First-principles data

CdSrRaSb₂ (space group Cmc2₁); LAK; hole mass (harmonic mean over directions) 0.290 m_e
BiSrF₅ (space group C2/c); DFT (r2SCAN); hole mass (harmonic mean over directions) 2.251 m_e
HfCa₅SrO₈ (space group Immm); DFT (r2SCAN); hole mass (harmonic mean over directions) 1.259 m_e; shear modulus (Hill average) 70.94 GPa; Young's modulus (Hill average) 174.2 GPa; energy of mixing from Sr6HfO8 and Ca6HfO8 in the Fm-3m structure 14.42 meV/atom; Poisson's ratio (Hill average) 0.228; longitudinal speed of sound in a polycrystal 6.773 km/s
BiZnK₂Cs₂Sb (space group R3m); DFT (PBEsol); hole mass (harmonic mean over directions) 1.266 m_e; shear modulus (Hill average) 5.74 GPa; Young's modulus (Hill average) 14.69 GPa; highest zone-centre vibration of the computed cell 263.2 cm⁻¹; energy of mixing from Cs2K2ZnSb2 and Cs2K2ZnBi2 in the R-3m structure 0.740 meV/atom; Poisson's ratio (Hill average) 0.279
NiSrH₆ (space group R3̄m); DFT (PBEsol); hole mass (harmonic mean over directions) 0.528 m_e; shear modulus (Hill average) 25.81 GPa; Young's modulus (Hill average) 64.01 GPa; elastic constant C11 82.60 GPa; elastic constant C12 19.57 GPa
GaAl₃TeSe₃ (space group Cm); rev-vdW-DF2; hole mass (harmonic mean over directions) 0.305 m_e
Cd₃Mg₂Se₂Te₃ (space group Imm2); DFT (r2SCAN); hole mass (harmonic mean over directions) 0.367 m_e
Mg₃CdTe₄ (space group Pmm2); mTASK; hole mass (harmonic mean over directions) 0.660 m_e